DFT results

Calculations on I4/mmm TiH2(101) on P42/nmc HgI2(001) with r²SCAN+rVV10 with HSE06 band edges (remark: this method failed a lab check: a barrier's change between two metals on one substrate) yield an n-type barrier height of 0.11 eV and a p-type barrier height of 1.66 eV.
Calculations on amorphous La0.8Al0.2O1.5 on 4H-SiC with r²SCAN with hybrid band edges (remark: a learned potential made the glass; this method failed a lab check: barrier for electrons) yield a CBO (barrier for electrons) of 0.526 eV.
Calculations on Sm on ZnSe(110) with r²SCAN with HSE06 band edges (remark: this method failed a lab check: a barrier's change between two contacts on one III–V crystal; this method failed a lab check: a barrier's change between two nitrides or other such compounds on Si or Ge; 4f levels left out) yield an n-type barrier height of 0.28 eV and a p-type barrier height of 2.01 eV.
Calculations on the monoclinic Ta<sub>2</sub>Te<sub>3</sub>(20-1)/tetragonal AgInS<sub>2</sub>(101) interface with r²SCAN+rVV10 with HSE06 band edges (remark: this method failed a lab check: a barrier's change between two metals on one substrate) yield an n-type barrier height of 0.56 eV and a p-type barrier height of 0.89 eV.
Calculations on a Pt<sub>3</sub>Te<sub>4</sub> contact to Si(111) with r²SCAN with HSE06 band edges (remark: this method failed its lab check) yield an n-type barrier height of 0.79 eV and a p-type barrier height of 0.33 eV.
With r²SCAN+rVV10 with HSE06 band edges, we obtain for Ta(110)/AlF<sub>3</sub>(11−20) an n-type barrier height of 3.45 eV.
Calculations on Fd-3m TiW(111) [bcc (111)] on P-3m1 CaZn2P2(0001) with r²SCAN+rVV10 with HSE06 band edges (remark: this method failed a lab check: a barrier's change between two metals on one substrate) yield an n-type barrier height of 1.00 eV and a p-type barrier height of 0.50 eV.
Calculations on H_i at the PtSi(110)/Si<sub>0.5</sub>Ge<sub>0.5</sub>(111) interface (1.25 x 10^14 cm^-2) with HSE06 (remark: another sort of site lies lower; the Fermi level reaches a band edge; an idealized interface; the same calculation in r2SCAN failed its lab check) yield an n-type Schottky barrier Φ<sub>Bn</sub> of 0.99 eV and a hole barrier height of -0.07 eV.
With r²SCAN+rVV10 with HSE06 band edges, we obtain for the rhombohedral Bi<sub>4</sub>Se<sub>3</sub>(0001)/rhombohedral MgPdF<sub>6</sub>(0001) interface (remark: this method failed a lab check: a barrier's change between two metals on one substrate) an n-type barrier height of 0.53 eV and a p-type barrier height of 3.71 eV.
Calculations on the cubic Co<sub>2</sub>FeAl(110)/tetragonal Ga<sub>2</sub>AsP(100) [zincblende (110)] interface with r²SCAN+rVV10 with HSE06 band edges (remark: this method failed a lab check: a barrier's change between two metals on one substrate) yield an n-type barrier height of 0.69 eV and a p-type barrier height of 1.07 eV.
With r²SCAN with hybrid band edges, we obtain for the Ge/amorphous Si<sub>0.3</sub>Hf<sub>0.7</sub>O<sub>2</sub> interface (remark: a learned potential made the glass; this method failed its lab check) a CBO (barrier for electrons) of 3.202 eV and a VBO (barrier for holes) of 3.081 eV.
With r²SCAN with HSE06 band edges, we obtain for a Zr<sub>3</sub>Au contact to GaP(110) (remark: this method failed its lab check) an n-type barrier height of 1.21 eV and a p-type barrier height of 1.03 eV.
With r²SCAN+rVV10 with HSE06 band edges, we obtain for the tetragonal ZrH<sub>2</sub>(101)/tetragonal Nd<sub>2</sub>O<sub>2</sub>Te(101) interface (remark: this method failed a lab check: a barrier's change between two metals on one substrate; 4f levels left out) an n-type barrier height of 0.66 eV and a p-type barrier height of 1.51 eV.
Calculations on Fe(110)/tetragonal zirconia-structured HfO<sub>2</sub>(101) with r²SCAN+rVV10 with HSE06 band edges yield an n-type barrier height of 2.31 eV.
With r²SCAN with HSE06 band edges, we obtain for a Hf<sub>2</sub>Si contact to Ge(110) an n-type barrier height of 0.48 eV and a p-type barrier height of 0.18 eV.
Calculations on the cubic LaPd<sub>3</sub>(100)/cubic LiI(100) interface with r²SCAN+rVV10 with HSE06 band edges (remark: this method failed a lab check: a barrier's change between two metals on one substrate) yield an n-type barrier height of 2.90 eV and a p-type barrier height of 2.06 eV.
With r²SCAN+rVV10 with HSE06 band edges, we obtain for W(110)/KBr(001) an n-type barrier height of 1.96 eV.
With r²SCAN with HSE06 band edges, we obtain for a RuGa contact to Si(110) (remark: this method failed its lab check) an n-type barrier height of 0.66 eV and a p-type barrier height of 0.46 eV.
With r²SCAN with HSE06 band edges, we obtain for a Dy contact to InAs(001) (remark: this method failed a lab check: a barrier's change between two contacts on one III–V crystal; this method failed a lab check: a barrier's change between two nitrides or other such compounds on Si or Ge; 4f levels left out) an n-type barrier height of -0.62 eV and a p-type barrier height of 0.87 eV.
Calculations on the hexagonal Ti(10-10)/trigonal HfS<sub>2</sub>(0001) interface with r²SCAN+rVV10 with HSE06 band edges (remark: this method failed a lab check: a barrier's change between two metals on one substrate) yield an n-type barrier height of 0.25 eV and a p-type barrier height of 1.60 eV.
Calculations on the NbC(100)/single-layer PdS<sub>2</sub> contact with r²SCAN+rVV10 with HSE06 band edges (remark: this method failed a lab check: a barrier's change between two contacts, against spectra) yield an n-type barrier height of 0.612 eV and a p-type barrier height of 1.625 eV.
With r²SCAN with HSE06 band edges, we obtain for a MoSi<sub>2</sub> contact to Si(111), with interfacial Se (remark: this method failed its lab check) an n-type barrier height of 0.43 eV and a p-type barrier height of 0.69 eV.
Calculations on Sc3Si5 on O-terminated diamond(001) with r²SCAN with HSE06 band edges (remark: this method failed its lab check) yield an n-type barrier height of 2.95 eV and a p-type barrier height of 2.34 eV.
With r²SCAN with HSE06 band edges, we obtain for Ta5Sb4 on Si(110) (remark: this method failed its lab check) an n-type barrier height of 0.49 eV and a p-type barrier height of 0.63 eV.